Simulation summary

r2SCAN run on Mn₂₄Fe₅ in Fmm2 finished: g(EF) = 0.82 per eV per atom
r2SCAN run on La₃Co₂Ge₄ in C2/m finished: g(EF) = 0.56 per eV per atom
r2SCAN run on Sr₄AgSn₃ in Pmm2 finished: g(EF) = 0.40 per eV per atom
r2SCAN run on WNi6Ag in P4/mmm finished: g(EF) = 0.46 per eV per atom
r²SCAN+U run on Mn₄O₇F in P2₁ finished: g(EF) = 0.078 per eV per atom
r2SCAN run on Y₇SiS₅ in Cmcm finished: g(EF) = 0.49 per eV per atom
r2SCAN run on Nb₂Co₃Ge in P6₃/mmc finished: g(EF) = 0.63 per eV per atom
r2SCAN run on Nb5Cr4Ru in P4/mmm finished: g(EF) = 0.66 per eV per atom
r2SCAN run on MnRhPt₃ in Cmcm finished: g(EF) = 0.88 per eV per atom
r²SCAN+rVV10 run on La4ThP5 in I4/m finished: g(EF) = 0.22 per eV per atom
r2SCAN run on ThCd₂Pb in P4/mmm finished: g(EF) = 0.47 per eV per atom
r2SCAN run on NiUSe₃ in Pnma finished: g(EF) = 0.080 per eV per atom
r2SCAN run on HgBePO4 in Pna21 finished: g(EF) = 0.037 per eV per atom
r2SCAN run on Y₄In₅ in P6₃/mcm finished: g(EF) = 0.66 per eV per atom
r2SCAN run on La₂Ni₅Pt₅ in Pmmm finished: g(EF) = 0.69 per eV per atom
r2SCAN run on MgHfPd₂Ga₂ in P-3m1 finished: g(EF) = 0.47 per eV per atom
r2SCAN run on LaRh₂PtB in P4/mmm finished: g(EF) = 0.13 per eV per atom
r2SCAN run on Y₃Mg₃Ni₂ in C2/m finished: g(EF) = 0.80 per eV per atom
r2SCAN run on Zr2Zn3 in Fdd2 finished: g(EF) = 0.63 per eV per atom
r2SCAN run on ordered Hf₀.₇₅Ti₀.₂₅V₂ in Cm finished: g(EF) = 1.43 per eV per atom
r2SCAN run on SmNiGa in Pnma finished: g(EF) = 0.59 per eV per atom
r2SCAN run on Ca3Pd3Pt in Cmcm finished: g(EF) = 0.42 per eV per atom
r2SCAN run on TiNiCuGa in F-43m finished: g(EF) = 0.41 per eV per atom
r2SCAN run on Pd₄Ag₃Zn₂ in C2/m finished: g(EF) = 0.30 per eV per atom